Within N12-SX, HgIn₄P₄S(112̄0) surface (space group R3m) (8.3 Å thick film) is found to have a computed band gap of 2.2 eV.